Simulation summary

crystal  space group  method  HSE06 maximum zone-center phonon frequency without the non-analytical term correction [cm⁻¹]  IR intensity of the strongest mode (HSE06) [km/mol per formula unit]  total IR intensity per unit volume (HSE06) [km/mol per Å³]  strongest IR line intensity normalized to the sum of all IR intensities, calculated with HSE06 [%]  HSE06 frequency of the most intense IR mode [cm⁻¹]
Gd3InO6  R-3  HSE06  599  2526  50.90  33  322